First-principles data

CrRbSe2 in P-3m1, #164 by optB86b-vdW+U+SOC → net magnetization 0.8 μB/atom
UNi2In in Fm-3m, (110) surface, 6.8 Å film by DFT-LDA → net magnetization 0.4 μB/atom